Computed values

| formula | case | functional | remark | result |
|---|---|---|---|---|
| HF2⁻-induced splitting of GeH(OH)2-SiH3 (SiGe model cluster) at its Ge–Si bond under aqueous conditions | 3 more waters included explicitly, 1 mol dm⁻³ etchant, proceeds directly with no adduct | PBE0-D3(BJ)/SMD//B3LYP-D4 | this method missed its lab check; the change with temperature is unreliable; ωB97M-V's barriers for Ge and SiGe are far above those from measured etch rates | log10 of the Eyring rate per bond in s⁻¹ (80 °C, 1 mol/L of etchant) -9.6 |
| Si–O bond cleavage in Si(OSiH3)3-OH (a cluster model of SiO2) by F⁻ in aqueous solution | 3 added explicit waters, c(etchant) = 1 mol/L, along the associative path | LC-ωPBE-D3(BJ)/SMD//B3LYP-D4 | this method missed its lab check; the change with temperature is unreliable | log10 of the Eyring rate per bond in s⁻¹ (80 °C, 1 mol/L of etchant) -3.4 |
| H2PO4⁻-induced splitting of Al(OH)2(H2O)-OAl(OH)2(H2O) (Al2O3 model cluster) at its Al–O bond under aqueous conditions | extra explicit waters: 3, etchant: 1 M, path: new group binds to the metal first | ωB97M-V/C-PCM//B3LYP-D4 | this method missed its lab check; the change with temperature is unreliable; the metal has fewer neighbors than in many solids, so may react far more easily than its film; the metal may hold too few waters; ωB97M-V's barriers on metals are below measured ones; forms with a further bridge, which can be much lower, were left out | log10 of the Eyring rate per bond in s⁻¹ (80 °C, 1 mol/L of etchant) 6.8; log10 of the Eyring rate per bond in s⁻¹ (160 °C, 1 mol/L of etchant) 7.9 |
| the aqueous cleavage of the Ge-Ge bond of GeH2(GeH3)-GeH3 (a cluster model of germanium) by HF | 3 further explicit waters, etchant at 1 mol/L, direct path with no adduct | LC-ωPBE-D3(BJ)/SMD//B3LYP-D4 | this method missed its lab check; the change with temperature is unreliable; ωB97M-V's barriers for Ge and SiGe are far above those from measured etch rates | log10 of the Eyring rate per bond in s⁻¹ (80 °C, 1 mol/L of etchant) -13.6 |
| Si–O bond-breaking reaction of Si(OH)2F-OSiH3 (SiO2 cluster model) in water with NH2OH as the O-nucleophile | 3 added explicit waters, c(etchant) = 1 mol/L, along the associative path | PBE0-D3(BJ)/SMD//B3LYP-D4 | this method missed its lab check; the change with temperature is unreliable | log10 of the Eyring rate per bond in s⁻¹ (80 °C, 1 mol/L of etchant) -0.6 |
| aqueous cleavage of the Si-N bond of SiH-NH at a corner of the cage Si4(NH)6, whose other corners bear H (a cluster model of silicon nitride) by acid hydrolysis with H3O⁺ | 3 added explicit waters, c(etchant) = 1 mol/L, along the associative path | ωB97M-V/C-PCM//B3LYP-D4 | this method missed its lab check; the change with temperature is unreliable; rough, as its top isn't a saddle; ωB97M-V's Si-N barriers are far below those from measured etch rates | log10 of the Eyring rate per bond in s⁻¹ (80 °C, 1 mol/L of etchant) 11.1; log10 of the Eyring rate per bond in s⁻¹ (160 °C, 1 mol/L of etchant) 10.1 |
| attack of water that breaks the Si–Si bond of the SiGe cluster model Si(GeH3)(SiH3)(OH)-SiH3 in the aqueous phase | 3 additional explicit water molecules, pure water, direct pathway without an adduct | r2SCAN-D4/SMD//B3LYP-D4 | this method missed its lab check; the change with temperature is unreliable | log10 of the Eyring rate per bond in s⁻¹ (80 °C, in pure water) -4.4; log10 of the Eyring rate per bond in s⁻¹ (160 °C, in pure water) -2.8 |
| the aqueous oxidation of the Ge-Si bond of Ge(OSiH3)(SiH3)2-SiH3 (a cluster model of SiGe under its native oxide) by H2O2 | 3 further explicit waters, etchant at 1 mol/L, multistep oxidation | ωB97M-V/C-PCM//B3LYP-D4 | this method missed its lab check; the change with temperature is unreliable; ωB97M-V's barriers for Ge and SiGe are far above those from measured etch rates | log10 of the Eyring rate per bond in s⁻¹ (80 °C, 1 mol/L of etchant) -4.8 |
| In-P bond oxidation in an aqueous medium with HO2⁻ as the oxidant (InP represented by an In(OH)2(H2O)-PH2 cluster) | reactants plus 3 explicit H2O, etchant conc. 1 M, multistep oxidative route | LC-ωPBE-D3(BJ)/SMD//B3LYP-D4 | this method missed its lab check; the change with temperature is unreliable; B3LYP-D4 and ωB97M-V disagree, so the saddle may be misplaced; the metal has fewer neighbors than in many solids, so may react far more easily than its film; the metal may hold too few waters; ωB97M-V's barriers on metals are below measured ones | log10 of the Eyring rate per bond in s⁻¹ (80 °C, 1 mol/L of etchant) -6.3 |
| neutral Si–N hydrolysis of Si(OH)2F-NHSiH3 (Si3N4 cluster model) in water | neat H₂O, associative path, 3 added explicit H₂O | DLPNO-CCSD(T)/CBS//B3LYP-D4 plus ωB97M-V/SMD solvation | this method missed its lab check; the change with temperature is unreliable; ωB97M-V's Si-N barriers are far below those from measured etch rates | log10 of the Eyring rate per bond in s⁻¹ (80 °C, in pure water) 0.9; log10 of the Eyring rate per bond in s⁻¹ (160 °C, in pure water) 1.3 |
| aqueous cleavage of the Ge-O bond of GeH(GeH3)2-OH (a cluster model of germanium) by H2O2 (keeping its O-O bond) | 3 added explicit waters, c(etchant) = 1 mol/L, along the associative path | ωB97M-V/C-PCM//B3LYP-D4 | this method missed its lab check; the change with temperature is unreliable | log10 of the Eyring rate per bond in s⁻¹ (80 °C, 1 mol/L of etchant) -4.7 |
| neutral In–P bond hydrolysis in In(OH)2(H2O)–PH2 (InP cluster model) in water | +2 explicit H2O, pure H2O, hydrolysis | LC-ωPBE-D3(BJ)/SMD//B3LYP-D4 | this method missed its lab check; the change with temperature is unreliable; the metal has fewer neighbors than in many solids, so may react far more easily than its film; the metal may hold too few waters; ωB97M-V's barriers on metals are below measured ones | log10 of the Eyring rate per bond in s⁻¹ (80 °C, in pure water) -0.3; log10 of the Eyring rate per bond in s⁻¹ (160 °C, in pure water) 0.3 |
| the aqueous cleavage of the Si-N bond of Si(NH2)2F-NH2 (a cluster model of silicon nitride) by water | 3 further explicit waters, in pure water, associative path | LC-ωPBE-D3(BJ)/SMD//B3LYP-D4 | this method missed its lab check; the change with temperature is unreliable; ωB97M-V's Si-N barriers are far below those from measured etch rates | log10 of the Eyring rate per bond in s⁻¹ (80 °C, in pure water) 2.2; log10 of the Eyring rate per bond in s⁻¹ (160 °C, in pure water) 2.2 |
| H2O2-mediated oxidation of the SiGe model compound Si(GeH3)2(OH)–H at the Si–H bond in water | reactants plus 3 explicit H2O, etchant conc. 1 M, multistep oxidative route | PBE0-D3(BJ)/SMD//B3LYP-D4 | this method missed its lab check; the change with temperature is unreliable | log10 of the Eyring rate per bond in s⁻¹ (80 °C, 1 mol/L of etchant) -4.0 |
| cleavage of the Si–O bond by HF in water for the Si(OH)3-OSi(OH)3 cluster model of SiO2 | 3 added explicit waters, c(etchant) = 1 mol/L, along the associative path | r2SCAN-D4/SMD//B3LYP-D4 | this method missed its lab check; the change with temperature is unreliable | log10 of the Eyring rate per bond in s⁻¹ (80 °C, 1 mol/L of etchant) 4.0 |
| the aqueous cleavage of the Si-N bond of Si(NH2)2(OH)-NHSiH3 (a cluster model of silicon nitride) by water (helped by F⁻) | 3 further explicit waters, etchant at 1 mol/L, associative path | r2SCAN-D4/SMD//B3LYP-D4 | this method missed its lab check; the change with temperature is unreliable; ωB97M-V's Si-N barriers are far below those from measured etch rates | log10 of the Eyring rate per bond in s⁻¹ (80 °C, 1 mol/L of etchant) 1.3 |